Calculated properties

When one impact of a neutral 5 eV H atom on bare Si(100), with buckled dimers (p(2×2)) (incident along the normal, aimed at a point 0.1 Å from the highest Si atom, on a line that passes 0.10 Å from Si at the top and 1.82 Å from Si 1.4 Å below the top, slab at 0 K, depths below the host's highest atom, negative above it) is calculated with r²SCAN molecular dynamics (remark: one trajectory, not a mean), the E_kin of the projectile at 10.5 fs is 5.77 eV, the E_kin of the projectile at 12.5 fs is 4.42 eV and the E_kin of the projectile at 14.7 fs is 4.10 eV.
When one impact of a neutral 8 eV He atom on uncovered W(100) substrate (projectile launched perpendicular to the surface, aimed to miss one top-layer tungsten atom by 1.45 Å and another by 1.70 Å, 0 K target, depths taken from the highest host atom, negative above it) is calculated with r²SCAN molecular dynamics (remark: one trajectory, not a mean), the E_kin of the projectile at 0.7 fs is 7.94 eV, the E_kin of the projectile at 4 fs is 7.77 eV, the E_kin of the projectile at 7.4 fs is 7.37 eV, the E_kin of the projectile at 10.9 fs is 6.38 eV, the E_kin of the projectile at 14.9 fs is 3.92 eV and the E_kin of the projectile at 20.4 fs is 2.00 eV.